interstitial H in a-InGaZnO$_4$ cooled at a rate of 3 K ps⁻¹, independent structural model 2 with 168 atoms by DD-PBE0 (remark: a learned potential made the glass; the activation energy is too high, to judge by measurements) => long-range migration barrier from the deepest site (charge +1) 1.46 eV